First-principles data

Formula & Functional & Interfacial energy [J/m^2] \\
\hline
TiGe2 on top of CdSe(000-1) & r2SCAN & 0.549 \\
IrO2 on top of GaP(110) & r2SCAN & -2.74 \\